At the r2SCAN+rVV10 with HSE06 band edges level, the AgInTe2(001) [I-42d]/CuInS2(110) [I-42d] heterojunction shows a barrier height for holes going from AgInTe2 to CuInS2 of 0.555 eV and a barrier height for electrons going from CuInS2 to AgInTe2 of 0.163 eV.
According to r2SCAN+rVV10, I4/mmm TiAl3(001) on Cc Cu2GeS3(010), fit 2 (remark: this method failed a lab check: work of separation) has a work of separation (WoS) of 2.31 J/m^2.
According to r2SCAN+rVV10, TiAl(110) [P4/mmm]/MnPd(001) [P4/mmm] has a shortest interfacial contact distance of 2.78 angstrom and a work function difference (TiAl minus MnPd) of -0.249 eV.
At the r2SCAN+rVV10 level, InP(111)A [F-43m]/PbBr2(001) [Pnma], lattice match 2 shows a work of separation (WoS) of 0.482 J/m^2, a shortest interfacial contact distance of 2.70 angstrom and an interface dipole Δ of -0.578 eV.
At the r2SCAN+rVV10 level, Ti2GaC(0001) [P63/mmc]/ScPt(111) [Pm-3m] shows a work of separation (WoS) of 3.67 J/m^2, a shortest interfacial contact distance of 2.52 angstrom and a work function difference (Ti2GaC minus ScPt) of 0.474 eV.
At the r2SCAN+rVV10 level, Na(111) [Im-3m]/Nd(0001) [P63/mmc], lattice match 2 shows a work of separation (WoS) of 0.908 J/m^2, a shortest interfacial contact distance of 3.53 angstrom and a work function difference (Na minus Nd) of -0.782 eV.
According to a dielectric-dependent hybrid+SOC, the junction between PbTi0.25Zr0.75O3 and SrTi0.25Zr0.75O3, coherently strained to (001)-oriented PbTi0.25Zr0.75O3 (remark: this method failed a lab check: barrier for electrons) has a barrier height for electrons going from PbTi0.25Zr0.75O3 to SrTi0.25Zr0.75O3 of 0.379 eV.
At the DFT (r2SCAN) level, tetragonal Ta4GaSi [P4/mcc] shows an E_form of -0.47 eV/atom.
According to r2SCAN+rVV10 with HSE06 band edges, MgO(100) [Fm-3m] covered by K(100) [Im-3m] (remark: this method failed a lab check: a barrier's change between two metals on one substrate) has a Schottky barrier to the conduction band of 2.22 eV and a Schottky barrier to the valence band of 4.48 eV.
At the r2SCAN+rVV10 level, V(110) on Y2SiO5(001) (X2 oxyorthosilicate structure) shows a metal–substrate distance of 1.45 angstrom.
According to r2SCAN+rVV10, Al(111) [Fm-3m]/B6O(0001) [R-3m], lattice match 2 has a shortest interfacial contact distance of 2.43 angstrom and an interface dipole Δ of -0.551 eV.
At the r2SCAN+rVV10 level, F-43m AlAs(110) on Pbcm CaNb2O4(100) shows a work of separation (WoS) of 0.949 J/m^2, a shortest interfacial contact distance of 2.72 angstrom and an interface dipole Δ of 0.581 eV.
At the r2SCAN+rVV10 level, Pm-3m TmIn3(100) on Fm-3m CsF(100) (remark: this method failed a lab check: work of separation) shows a work of separation (WoS) of 0.727 J/m^2.
At the r2SCAN+rVV10 level, CuAl(001) [C2/m]/Cr5B3(112) [I4/mcm] shows a work of separation (WoS) of 4.17 J/m^2, a shortest interfacial contact distance of 2.00 angstrom and a work function difference (CuAl minus Cr5B3) of 0.463 eV.
At the HSE06+SOC level, the junction between GaN and Ga0.4375Al0.5625N, coherently strained to (10−10)-oriented GaN (remark: this method failed a lab check: barrier for holes) shows a barrier height for holes going from GaN to Ga0.4375Al0.5625N of 0.341 eV.
At the r2SCAN+rVV10 level, MgB9N(0001) [R-3m]/AgCl(100) [Fm-3m] shows a work of separation (WoS) of 1.29 J/m^2, a shortest interfacial contact distance of 1.92 angstrom and an interface dipole Δ of -0.0126 eV.
At the r2SCAN+rVV10 level, CaMg2As2(0001) [P-3m1]/Na3P(0001) [P63/mmc] shows a work of separation (WoS) of 0.672 J/m^2, a shortest interfacial contact distance of 2.78 angstrom and an interface dipole Δ of 1.36 eV.
At the r2SCAN+rVV10 level, tetragonal Ga4GeSb2Se [I-42m] shows a relative mass increase Δm/m0 for the first Mg uptake step of 3.6 %.
According to r2SCAN+rVV10, RbIO3(11-20) [R3m]/CuGaSe2(110) [I-42d], lattice match 2 has a work of separation (WoS) of 0.501 J/m^2, a shortest interfacial contact distance of 1.96 angstrom and an interface dipole Δ of -1.15 eV.
According to r2SCAN+rVV10, monoclinic ScTe3 [P21/m] has a bulk elastic modulus of 28 GPa.
According to r2SCAN+rVV10 with HSE06 band edges, GdInO3(10-10) [P63cm] covered by WN(10-12) [P-6m2] (remark: this method failed a lab check: a barrier's change between two metals on one substrate; 4f levels left out) has a Schottky barrier to the conduction band of 0.121 eV and a Schottky barrier to the valence band of 3.42 eV.
According to DFT (r2SCAN), rhombohedral TiTaC2 [R-3m] has a −ΔE_rxn with solid Ni of 0.00 eV per Ni atom and a relative mass increase Δm/m0 for the first Ni uptake step of 0.0 %.
At the r2SCAN+rVV10 level, GaAs(111)B [F-43m]/Ag2BaSnS4(010) [I222] shows a work of separation (WoS) of 0.501 J/m^2, a shortest interfacial contact distance of 2.21 angstrom and an interface dipole Δ of -0.360 eV.
According to r2SCAN+rVV10 with HSE06 band edges, the CuBSe2(101) [I-42d]/CaF2(110) [Fm-3m] heterojunction has a barrier height for holes going from CuBSe2 to CaF2 of 4.94 eV and a barrier height for electrons going from CaF2 to CuBSe2 of -2.21 eV.